According to HSE06, AlBN$_{2}$ (R3m, rhombohedral) (6 GPa) has a calculated band gap of 4.52 eV.